Calculated properties

| crystal | space group | system | theory | net moment [μB/atom] |
|---|---|---|---|---|
| YFe4As2 | P42/mnm, no. 136 | (100) face, film 7.1 angstroms in thickness | DFT (PBEsol) | 0.73 |